Computed values

Formula & System & Method & Remark & Result \\
\hline
a regular Ga-O bond near the interface of HfO2 on GaN(0001) & 0.0 Å into the GaN from interface 1, the Ga face, (0001), of GaN against HfO2, total charge 0, reaction: among the atoms of Ga-O + H2, a step that breaks O-Hf, O-Hf, Hf-O, Hf-O, Hf-H, Hf-O, O-Hf and H-H and forms O-H, O-Hf, Hf-O, O-Hf, Hf-O, Hf-O, Hf-H and Hf-O & HSE06 & one path at one site in one model; may include a change elsewhere in the stack; not checked against measurements & energy of the initial state relative to the neutral site alone and H2 in the gas 1.06 eV; energy of the final state relative to the neutral site alone and H2 in the gas 0.84 eV \\
gaseous Mn(MeCp)(CO) & name: carbonyl(methylcyclopentadienyl)manganese & G0W0@ωB97X-D3(BJ)//ωB97X-D3(BJ) & not checked against measurements & binding energy of occupied level 7 (counted from the highest, with levels of like energy grouped) 10.0 eV; binding energy of occupied level 8 (counted from the highest, with levels of like energy grouped) 10.5 eV; binding energy of occupied level 9 (counted from the highest, with levels of like energy grouped) 10.8 eV; binding energy of occupied level 10 (counted from the highest, with levels of like energy grouped) 12.5 eV; binding energy of occupied level 11 (counted from the highest, with levels of like energy grouped) 12.8 eV; binding energy of occupied level 12 (counted from the highest, with levels of like energy grouped) 13.0 eV \\